[DFT-HSE06] tetragonal NpPd₂Ge₂ (No. 139), (100) facet, film 8.2 angstroms in thickness: WF = 4.0 eV
[DFT-PBEsol] Sc2Zn3Al (P63/mmc), (10-10) surface, 9.1 Å film: WF = 3.5 eV
[DFT-r2SCAN] TiMo3 (Cmmm), (010) surface, 4.5 Å film: WF = 4.6 eV
[DFT-HSE06] La5CoAu2 (Pbam), (010) surface, 18.6 Å film: WF = 2.6 eV
[DFT-PBEsol] monoclinic Au₄Cu₅Zn (No. 12), (100) facet, film 13.4 angstroms in thickness: WF = 4.8 eV
[r2SCAN+SOC] monoclinic Pd₄AuIn (No. 12), (010) facet, film 7.8 angstroms in thickness: WF = 4.8 eV
[DFT-PBEsol] cubic MgYPdAg (No. 216), (110) facet, film 7.2 angstroms in thickness: WF = 3.5 eV
[DFT-HSE06] Sc₂AsSe, (11-20) film, film thickness ~10 Å, {110}-oriented with respect to the parent cubic axes, Bi in place of the outermost Sc: WF = 3.5 eV
[DFT-r2SCAN] CaIrP, (100) film, ≈8-Å-thick layer, indices in the ordered crystal's lattice basis: WF = 3.3 eV
[rev-vdW-DF2] tetragonal W₅As₄ (No. 87), (110) facet, film 6.8 angstroms in thickness: WF = 4.3 eV
[DFT-HSE06] monoclinic Sr₂Ag₂Ga (No. 15), (100) facet, film 20.0 angstroms in thickness: WF = 2.4 eV
[DFT-PBEsol] Zr₂NiZn₃, (10-10) film, ≈9-Å-thick layer, indices in the ordered crystal's lattice basis: WF = 3.8 eV
[DFT-PBEsol] W₃MoC₄, (100) film, film thickness ca. 7 Å, Miller–Bravais indices {11-20} in the hexagonal parent, V substitution at the outermost Mo positions: WF = 4.6 eV
[DFT-PBEsol] YSc2PtGa3Ge2 (Amm2), (010) surface, 5.9 Å film: WF = 3.6 eV
[DFT-PBEsol] AuZn5 (P21/m), (001) surface, 11.3 Å film: WF = 4.6 eV
[HSE12+SOC] Y₅Ir₂, (001) film, thickness ≈ 7 Å, Ru substituted for the outermost Ir: WF = 3.1 eV
[r2SCAN+rVV10] orthorhombic ScHfNi (No. 62), (001) facet, film 7.6 angstroms in thickness: WF = 3.1 eV
[DFT-r2SCAN] monoclinic Fe₅Co₄Ge (No. 12), (100) facet, film 17.2 angstroms in thickness: WF = 4.3 eV
[DFT-r2SCAN] tetragonal La₄Ag₂O (No. 139), (100) facet, film 12.4 angstroms in thickness: WF = 2.6 eV
[DFT-HSE06] monoclinic GaAlAsSb (No. 8), (010) facet, film 10.6 angstroms in thickness: WF = 4.5 eV
[DFT-r2SCAN] tetragonal Hf₃Zn₂In (No. 123), (101) facet, film 11.7 angstroms in thickness: WF = 4.0 eV
[DFT-HSE06] Zr₃Ga₃Al, (100) film, thickness: approx. 10 Å, indexing: ordered cell, substitution: In for outermost Al: WF = 3.8 eV
[DFT-HSE06] hexagonal ZrRhAs (No. 189), (10-10) facet, film 22.9 angstroms in thickness (remark: doubtful: the cell's symmetry or starting geometry may have kept it from a lower structure): WF = 3.5 eV
[DFT-r2SCAN] tetragonal Ag₈In (No. 139), (100) facet, film 17.3 angstroms in thickness: WF = 4.1 eV
[DFT-PBEsol] tetragonal EuPdGe₃ (No. 107), (100) facet, film 8.9 angstroms in thickness: WF = 4.1 eV
[DFT-r2SCAN] trigonal Ti₂C (No. 164), (11-20) facet, film 9.1 angstroms in thickness: WF = 3.3 eV
[HSE03] LaNi4Zn2 (I4/mmm), (101) surface, 11.7 Å film: WF = 4.4 eV
[DFT-r2SCAN] MnNi3 (P63/mmc), (0001) surface, 4.0 Å film: WF = 4.6 eV
[r2SCAN+SOC] ZrCu2Si2 (I4/mmm), (100) surface, 9.3 Å film: WF = 4.7 eV
[DFT-r2SCAN] orthorhombic ZrTa₂C (No. 65), (100) facet, film 7.2 angstroms in thickness: WF = 4.4 eV
[BEEF-vdW] tetragonal Hf₃ZrRh₂ (No. 123), (110) facet, film 9.2 angstroms in thickness: WF = 4.0 eV
[DFT-PBEsol] tetragonal SmSF (No. 129), (100) facet, film 9.6 angstroms in thickness: WF = 5.6 eV